First-principles data

When CdZnSeTe (R3m, #160) is calculated with DFT-LDA, the enthalpy of formation is -0.49 eV per atom.